DFT results

r2SCAN+U run on NiCo₂Ti₃(PO₄)₆ in #146 finished: electron mass (in the ab plane) = 39 m_e, electron mass (along c) = 14 m_e
r2SCAN shifted to the HSE06 gap run on LaGdCu2O4 in P-3m1 finished: onset of direct absorption at 1 per μm = 3.94 eV, computed onset above band gap = 0.08 eV, onset of direct absorption at 10 per μm = 4.08 eV, direct absorption at 589 nm = 0.00 per μm, efficiency of an ideal solar cell 0.5 μm thick by direct absorption = 0.1 %
r2SCAN+rVV10 run on YInBr₄ in #12 finished: electron mass within layers = 0.85 m_e, electron density of states mass = 2.3 m_e, effective density of conduction states at 300 K = 8.6e+19 per cm³, distance to the next conduction band = 1.02 eV, hole mass = 1.1 m_e, hole mass within layers = 0.71 m_e
r2SCAN+rVV10 run on LiHgI in #63 finished: formation energy = -0.73 eV/atom